Simulation summary

We ran ωB97M-V//r²SCAN+rVV10 on CHF₃ adsorbate on a bare m-HfO₂(-111) slab (molecularly adsorbed at 0.76 per nm²) (remark: not checked against measurements) and found that its Ead (negative values indicate attraction to the surface) is -0.77 eV. We ran HSE06-D3(BJ)//r²SCAN+rVV10 on the reaction Cl* + H* → HCl(g) (recombinative desorption) at the two atoms of one dimer (Ge-Cl and Ge-H) on otherwise H-covered Si(001)-2×1, with its top two layers of Ge (2.36 nm² cell) (remark: not checked against measurements) and found that its ΔE to the non-interacting products (reaction energy) is 2.10 eV, its ΔE(ads. products), pre-desorption reaction energy is 1.76 eV and its ΔE_des of the gaseous product is 0.34 eV. When the N_Pt defect 4.6 Å below the Pt(111) surface (nitrogen relaxes away from the ideal site) is calculated with r²SCAN+rVV10 on rescaled rev-vdW-DF2 geometries (remark: the same calculation in rev-vdW-DF2 missed its lab check on pure metals), the substitution energy E_sub with NH₃ gas minus 3/2 H₂ as the N reservoir and solid Pt as the Pt reservoir is 3.34 eV. When a short-circuited ZrN(111)/HfO₂(001)/ZrN(111) capacitor with a polar Pca2_1 film and N-terminated electrodes (8 cation layers, rock-salt ZrN strained to match the film, abrupt interfaces, single domain, polarization referenced to cubic fluorite) is calculated with r²SCAN+rVV10 (remark: not checked against measurements), the lower principal epitaxial strain of the electrode on the film (tensile positive) is -6.9 % and the electrode ε1 (higher principal value, matched to film, tensile +) is 3.2 %. We ran r²SCAN molecular dynamics on the recoil ejection of SiF3 from the surface of fluorine-modified silicon (100) (starting surface: clean, p(2×2) asymmetric dimers, amount added: 16.9 atoms/nm²) (single trajectory, recoil energy 4.183 eV, whole SiF₃ group kicked along the outward surface normal, 1 Si–Si bond to the surface, group's Si atom 0.67 Å below the topmost atom, 1.18 nm² cell, 0 K) and found that its E_kin,⊥(SiF₃) at t = 16.99 fs is 3.44 eV, its E_kin,⊥(SiF₃) at t = 39.57 fs is 2.16 eV, its E_kin,⊥(SiF₃) at t = 62.45 fs is 1.23 eV and its E_kin,⊥(SiF₃) at t = 98.41 fs is 0.58 eV. When Si/Ti-terminated Ti₅Si₃(0001) with adsorbed C₂H₂ is calculated with r²SCAN+rVV10//rev-vdW-DF2 (remark: the same calculation in rev-vdW-DF2 missed its lab check on binding energies; run without spin, with rev-vdW-DF2's change with spin added; the program warned about an electronic state), the harmonic Gibbs free energy of adsorption at 10 Pa and 200 °C is -3.36 eV, the harmonic Gibbs free energy of adsorption at 10 Pa and 300 °C is -3.10 eV and the harmonic Gibbs free energy of adsorption at 10 Pa and 400 °C is -2.84 eV. When bis(ethylcyclopentadienyl)ruthenium adsorbed on a full inhibitor layer of aniline (bound by aniline + OH* → C6H6N* + H2O; 4.5 per nm²), less one molecule per cell, on OH-terminated amorphous Al₂O₃ (7.2 OH nm⁻²) (slab cell with a surface area of 1.11 nm²) is calculated with HSE06-D3(BJ)//r²SCAN+rVV10 (remark: not checked against measurements; crowded by its periodic images; one patch of a glass that a learned potential made; the slab has a lower form), the ΔE_ads for the molecularly adsorbed state (negative = stable) is -0.80 eV. When half-Heusler MgNiBi (J ∥ [1-10] on (110), single crystal, Fuchs-Sondheimer-type diffuse surfaces with p = 0) is calculated with r²SCAN + a Boltzmann size-effect model (remark: not checked against measurements; its bulk resistivity comes from a calculation that missed its lab check), the thin-film resistivity at 295 K and 5 nm thickness is 18.5 micro-ohm cm, the thin-film resistivity at 295 K and 10 nm thickness is 14.5 micro-ohm cm and the thin-film resistivity at 295 K and 20 nm thickness is 12.2 micro-ohm cm. When [TaF(OH)₅]⁻ + HF = [TaF₂(OH)₄]⁻ + H₂O (aqueous) is calculated with PBE0-D3(BJ)/SMD//B3LYP-D4 with no outer waters (remark: not checked against measurements, and ωB97M-V/SMD's mean absolute error on binding constants is 8.1 log units), the log10(Keq) at T = 25 °C is 10.3. When the gas-phase dissociation InH(OtBu) → In(OtBu) + H is calculated with ωB97M-V//ωB97X-D3(BJ) (remark: not checked against measurements), the bond strength (BDE, 0 K) is 0.92 eV. When an O atom (bonded to 3 In and 1 Ga; 2.98 Å from the defect) at an O vacancy (charge 0; the missing O was bonded to 3 In; nearest metals In at 1.8 Å, In at 2.2 Å, In at 2.3 Å, In at 2.8 Å and Ga at 3.8 Å) in amorphous In-Ga-O with In:Ga = 3:1 is calculated with LAK on r²SCAN geometries (remark: such values missed their lab check; a learned potential made the glass), the C_Q(¹⁷O) is 2.42 MHz. We ran PBEsol on an anatase TiO₂ supercell of 16 formula units with 1 Al and 1 Sb substituting for Ti (stress-free orthorhombic cell (Pmm2), most stable ordering examined) (remark: not checked against measurements) and found that its softest optical mode frequency at Γ (48 atoms per cell, LO-TO splitting not included) is 68 1/cm and its Gamma-point frequency of the top optical branch (48-atom cell, nonanalytic term omitted) is 813 1/cm. We ran a mean-field microkinetic model on RPBE//rev-vdW-DF2 (worse than guessing on published processes) on thermal ALD of CoSi on Co/Si-terminated CoSi(100) using Co(CH₂CHCH₂)(CO)₃, SiCl₄ and H₂ in sequence (doses: 10 Pa for 2 s then 100 Pa for 10 s then 100 Pa for 10 s, with 5 s purges) (remark: this model missed its lab check; growth from the precursor alone may be false; the model has no sink for the precursor's carbon, so any that stays limits growth; self-limited growth, off the film's composition; not yet steady; growth that counts as self-limited may still rise with the dose) and found that its net Co deposition per ALD cycle at 400 °C is 0.28 atoms/nm² and its net Si deposition per ALD cycle at 400 °C is 0.00 atoms/nm². We ran rev-vdW-DF2 on an adatom of Sb on free-standing monolayer 2H-MoTe2 and found that its lowest-energy charge state for a mid-gap Fermi level is 0.00 e. We ran rev-vdW-DF2 on r²SCAN+rVV10 geometries on one Ar atom in amorphous HfSiO4 (at one cell's bottleneck, in a ring of 3 Hf, 2 Si and 5 O atoms, centred 2.04 Å from the nearest atom of the undisturbed glass, closest contact Ar to O 2.58 Å) (remark: not checked against measurements; a learned potential made the glass) and found that its overall permeation barrier along the optimal minimum-energy path (MEP) through the glass, referenced to the isolated gas species is 2.36 eV and its bottleneck energy of the easiest diffusion path through the glass, relative to the most stable site is 2.22 eV. When tantalum in an interstitial position (Taᵢ) in zinc-blende CdS (space group #216) is calculated with r2SCAN, the nearest-neighbour distance dNN of Ta (neighbour: S), charge +5 is 2.28 Å, the nearest-neighbour distance dNN of Ta (neighbour: S), charge +4 is 2.35 Å, the nearest-neighbour distance dNN of Ta (neighbour: S), charge +2 is 2.33 Å and the nearest-neighbour distance dNN of Ta (neighbour: S), charge +1 is 2.43 Å. We ran LDA on r²SCAN+rVV10 geometries on a freestanding (110)-oriented film of rocksalt MgO (Fm-3m, 10 cation layers thick) (2 adsorbed HF per face in a 2×2 cell (50 Å²)) (remark: not checked against measurements) and found that its surface formation energy (mean of both faces, relative to the crystal and free HF at 0 K) is 0.39 J/m2, its energy relative to the bulk rock salt (Fm-3m) phase and free HF at 0 K is 60.4 meV per cation and its [E(slab + n HF) − E(bare slab) − n E(HF)]/n is -3.342 eV. When N-doped Pca2₁ ZrO₂ with N substituting on 3.12% of the anion sublattice and compensating O vacancies on 1.56% of O sites (no applied stress or strain, modeled with a Zr₃₂O₆₁N₂ cell) is calculated with r²SCAN+rVV10, the average clamped static dielectric constant is 25.0, the low-frequency dielectric constant along [100], the long axis, at constant strain is 21.5, the strain-clamped static dielectric constant εbb is 26.0 and the static dielectric tensor component ε33 at fixed strain, with 3 along the polar axis c is 27.4. When polar Pca2₁ ZrO₂ with cation-site fractions of 9.38% Y and 9.38% V (zero stress, one Zr₂₆Y₃V₃O₆₄ special quasirandom structure (SQS)) is calculated with PBEsol (remark: not checked against measurements; the polar phase is strongly distorted), the lattice constant a is 5.310 Å, the b is 5.046 Å and the cell length c is 5.092 Å. We ran r²SCAN+rVV10 on a Br atom (bonded to 3 Rh of the surface; one of 3 alike) of reacted SiBr4 (split into BrSi (on Rh) and 3 × Br (on Rh)) on bare Rh(111) slab (surface coverage 1.01 nm⁻²) (remark: other products may be lower) and found that its smallest r(Br–Rh) to a substrate atom is 2.54 Å, its maximum Br–Rh bond distance to the substrate is 2.57 Å and its height h above the top non-H atom of the adsorbate-free slab is 2.1 Å. When the product complex for the gas-phase silylation reaction HfF₄ + Si₂H₆ → Hf(SiH₃)F₃ + SiH₃F (spin multiplicity 1) is calculated with ωB97M-V//ωB97X-D3(BJ) (remark: not checked against measurements), the enthalpy at 298 K with respect to the infinitely separated reactants is 50.3 kJ/mol. We ran RPBE on rescaled r²SCAN geometries on an unsupported (001) film with a thickness of 1.07 nm, made of tetragonal Al₃Ti (space group #139) (D022 structure, 5 atomic layers, both faces Al-terminated) and found that its N(EF) is 0.485 states/(eV atom). When a surface N atom (bonded to 2 Si, and to C of the adsorbate; 0.4 Å below the adsorbate-free surface's top heavy atom) beside intact adsorbed acetylacetone (enol) on clean β-Si₃N₄(0001) surface (surface coverage 0.67 nm⁻²) is calculated with r²SCAN ΔSCF on r²SCAN+rVV10 geometries (remark: its lab check passed, but had no case like this; the surface is metastable, as it has a lower form; at best metastable, as a reacted form is lower), the N 1s BE (vs. E_vac of the adsorbate-free surface, one-point calibration to experiment) is 403.35 eV, the nitrogen 1s core-electron binding energy shift (ΔCEBE) from the same level in the substrate is 0.72 eV, the initial-state contribution to the N 1s core-level shift relative to the substrate peak is 0.35 eV and the core-hole screening contribution to the N 1s BE shift relative to the substrate signal is 0.37 eV. We ran B3LYP-D4/C-PCM on the first transition state in the aqueous cleavage of the Si-Si bond of Si(SiH3)(SnH3)(OH)-SiH3 (a cluster model of SiGeSn) by HF (3 further explicit waters, etchant at 1 mol/L, associative path; at this point: Si-F forms and 2 H transfers) and found that its Si-Si bond distance (bond to the leaving group) is 2.343 Å, its imaginary-mode frequency νi (magnitude) is 153 1/cm, its r(Si–F, forming) is 2.082 Å and its attack angle relative to the bond to the leaving group is 89 deg. We ran r²SCAN+rVV10 on dicobalt hexacarbonyl tert-butylacetylene adsorbed on Ru(0001), with a quarter layer of O in hcp hollows (2×2) (molecularly adsorbed at 0.57 per nm²) (remark: not checked against measurements; partly dissociated, with a bond stretched by over 18%; at best metastable, as a reacted form is lower in r2SCAN+rVV10; a bond of the surface opens) and found that its Ead (negative values indicate attraction to the surface) is -3.83 eV. When TiO₂ in the rutile structure with La on 2 of the Ti sites and 1 O site left vacant in 12 formula units (energetically most favorable arrangement found, stress-free (P1), referred to the ideal rutile cell with a ≤ b) is calculated with PBEsol (remark: not checked against measurements; the rutile cell is probably only metastable; the rutile cell is partly reconstructed; the rutile cell can't hold a distortion that may lower it), the a is 4.502 Å, the lattice constant b is 4.710 Å, the unit-cell dimension c is 3.227 Å, the volume per f.u. is 34.01 Å3 and the maximum deviation from 90° of the angles between lattice vectors is 4.9 deg. When the boron–nitrogen complex (BGe–NGe) in diamond-cubic Ge (space group #227) (at the measured lattice, charge 0, atom: N with 3 Ge at 1.96 Å, part of the defect) is calculated with HSE06 ΔSCF on r²SCAN geometries (remark: such values missed their lab check; one k-point can split like atoms by about 0.3 eV), the N 1s XPS chemical shift vs. N on the Ge site (q = -1) is 0.52 eV. We ran scalar-relativistic r²SCAN on a single gas-phase pair of neutral He and Rb atoms (lowest-energy state found, separate α and β spatial orbitals) and found that its expectation value of the S² operator with the atoms 1.3 Å apart is 0.75, its expectation value of the S² operator with the atoms 1.4 Å apart is 0.75, its expectation value of the S² operator with the atoms 1.5 Å apart is 0.75, its expectation value of the S² operator with the atoms 1.6 Å apart is 0.75, its expectation value of the S² operator with the atoms 1.8 Å apart is 0.75 and its expectation value of the S² operator with the atoms 2 Å apart is 0.75. We ran r2SCAN on an O atom (bonded to 3 In and 1 Zn; to 4 In without the defect; 3.20 Å from the defect) at an O vacancy (charge +2; the missing O was bonded to 1 In, 1 Ga and 2 Zn; nearest metals Zn at 2.2 Å, In at 2.5 Å, Ga at 2.7 Å, Zn at 3.0 Å and In at 3.5 Å) in melt-quenched amorphous InGaZnO₄ (quench rate 3 K/ps) (remark: such values missed their lab check; a learned potential made the glass; includes a lasting rearrangement of the glass; the sign means little, as η is near 1) and found that its C_Q(¹⁷O) is -2.30 MHz and its asymmetry parameter η of the electric field gradient tensor is 0.96. We ran harmonic transition-state theory on RPBE//rev-vdW-DF2 on the reaction Co(Cp)* + O* → Co* + cyclo[CH(O)CHCHCHCH]* on Co(0001) (remark: the saddle is only one stage's, and another may be higher; a lower path, on which other bonds change too, may exist; DFT didn't follow the whole path) and found that its common logarithm of the rate constant of the forward reaction in s⁻¹ per site, at 200 °C and unit coverages is -19.2, its common logarithm of the rate constant of the forward reaction in s⁻¹ per site, at 300 °C and unit coverages is -13.8, its common logarithm of the rate constant of the forward reaction in s⁻¹ per site, at 400 °C and unit coverages is -10.0 and its log10(k_rev/s⁻¹) at 300 °C, per site at unit coverages is 3.2. When Mg_In defect near the interface between amorphous Al₂O₃ and the amorphous In₃GaZn₂O₈ beneath it (at a depth of 2.4 Å in amorphous In₃GaZn₂O₈ from interface 1) is calculated with TASK (remark: one site in one model; a metastable level in HSE06; the glass itself may hold the carrier; the same calculation in HSE06 missed its lab check), the Et − Ev (0/-1), a-In₃GaZn₂O₈ is 0.02 eV. When an oxygen self-interstitial (Oᵢ) in α-quartz SiO₂ (charge +1, spin 1/2, about C1 symmetry, nucleus: O with 2 Si at 1.58 to 1.64 Å, 3.34 Å from the atom with the most spin) is calculated with r²SCAN on HSE06 geometries (remark: in a test radical the isotropic part was over 25% off the all-electron value), the ¹⁷O isotropic hyperfine coupling constant is -2.28 MHz and the ¹⁷O dipolar hyperfine coupling T (A∥ = a_iso + 2T) is -4.28 MHz.